{"compound": "RhPt6Zn", "space_group": "P4/mmm", "method": "r2SCAN with spin–orbit coupling", "MAE/V [MJ/m³]": 1.21, "magnetic anisotropy energy (MAE) [meV per magnetic atom]": 0.90, "anisotropy field B_a [T]": 12, "magnetic hardness parameter √(K/(μ₀M_s²))": 5.05}